Simulation summary

r2SCAN predicts that V5W2Cr2 in P-1 has a d ln M/d ln V of 6.20 and a hydrostatic bulk modulus of 168 GPa.
r2SCAN gives Cr₂Zn₉Ga₃ in P3̄m1 a d ln M/d ln V of 3.06 and a hydrostatic bulk modulus of 71.1 GPa.
r2SCAN gives Mn₃Sn₂ in Pnma a d ln M/d ln V of 0.67 and a hydrostatic bulk modulus of 66.6 GPa.
r2SCAN predicts that Sc₃FeAl₃Si₂ in P6̄2m has a d ln M/d ln V of 2.59 and a hydrostatic bulk modulus of 107 GPa.